Within TASK on r2SCAN geometries, crystalline BP (F-43m) containing 3.12 Si_B impurities per hundred B sites (1.3×10²¹ cm⁻³) (without spin-orbit coupling, periodic arrangement of neutral dopant atoms, undoped bulk r2SCAN cell dimensions) (remark: the same calculation in HSE06 missed its lab check) is found to have a theoretical host band gap change from the same number of free electrons alone (jellium countercharge, no dopant atoms) of -0.019 eV, a Drude effective mass of the pure host with as many conduction electrons on a homogeneous positive background of 0.386 m_e and a Drude plasma frequency of the pristine host with the same electron concentration and a uniform compensating background of 2.19 eV.